LuScB₂O₆ (R3̄, no. 148), neutral Vac(Lu) defect, 40-atom cell by DFT-LDA -> total magnetization of the cell 2.971 μ_B, largest atomic spin magnetic moment 0.255 μ_B